Computed values

gas-phase reaction SiCl3(OtBu) → SiCl3(OH) + Me2C=CH2 by CCSD(T)//PBE0-D3(BJ) (remark: not checked against measurements) -> single-step barrier height in enthalpy at 298 K 202.9 kJ/mol
the gas-phase reaction RuHF4 → RuF3 + HF by ωB97M-V//PBE0-D3(BJ) (remark: not checked against measurements; a lower saddle may have been missed) -> single-step barrier height in enthalpy at 298 K 59.8 kJ/mol, Δ‡G (one step, 298 K, 1 bar) 56 kJ/mol, Δ‡G (one step, 500 K, 1 bar) 54 kJ/mol, Δ‡G (one step, 700 K, 1 bar) 52 kJ/mol
gas-phase reaction Si(CH3)3(N(CH3)2) + C6H5OH → Si(CH3)3(OC6H5) + HN(CH3)2, second reactant: a molecular model of a phenolic hydroxyl; surface modeled: an oxidised carbon mask, or a resist by PBE0-D3(BJ)//ωB97X-D3(BJ) (remark: not checked against measurements; part of the path wasn't followed, so the barrier may be higher) -> enthalpic barrier at 298 K from infinitely separated reactants along the singlet reaction path 43.6 kJ/mol
homogeneous gas-phase reaction in which Si(CH3)3(N(CH3)2) exchanges a ligand with AlCl3 to yield SiCl(CH3)2(N(CH3)2) and Al(CH3)Cl2 by PW6B95-D3(BJ)//ωB97X-D3(BJ) (remark: not checked against measurements) -> enthalpic barrier at 298 K from infinitely separated reactants along the singlet reaction path 43.5 kJ/mol
the gas-phase reaction ZnH(tBu) → ZnH2 + Me2C=CH2 by CCSD(T)//PBE0-D3(BJ) (remark: not checked against measurements) -> single-step barrier height in enthalpy at 298 K 185.7 kJ/mol
gas-phase reaction Ni(EtCp)2 → NiH(EtCp) + cyclo[C(CHCH3)CHCHCHCH] by rev-vdW-DF2//ωB97M-V (remark: the same calculation in ωB97M-V missed its lab check on main-group barriers; the saddle lies below the separated products; a bond opens before this saddle, over an unknown barrier) -> activation enthalpy of an individual reaction step at 298 K 179.2 kJ/mol
gas-phase reaction W(OMe)6 + NH3 → W(NH2)(OMe)5 + MeOH by PBE0-D3(BJ) (remark: not checked against measurements; the barrier from the reactants' complex may be much higher) -> one-step activation enthalpy at 298 K relative to the separated reactants 81.8 kJ/mol, entropy of activation at 298 K and 1 bar (elementary step, from separated reactants) -190 J/(mol K)
gas-phase reaction Bi(OEt)3 + NH3 → Bi(NH2)(OEt)2 + EtOH by PBE0-D3(BJ) (remark: not checked against measurements; the saddle lies below the separated products; the barrier from the reactants' complex may be much higher) -> one-step activation enthalpy at 298 K relative to the separated reactants 22.6 kJ/mol, entropy of activation at 298 K and 1 bar (elementary step, from separated reactants) -162 J/(mol K)